Task: estimate the r2SCAN meta-GGA result for ScTa3 (Pm).
Answer: cell volume per atom 19.3 Å3/atom